* orthorhombic Cu2GeS2Se (Imm2), +1% biaxial strain in the (001) plane: GGA-PBEsol (remark: without LO-TO splitting) highest optical phonon frequency at Γ 370 cm⁻¹
* triclinic InLi2RbBr5Cl (P1): r²SCAN ε∞ (isotropic average) 2.784, direction-averaged n(0) 1.669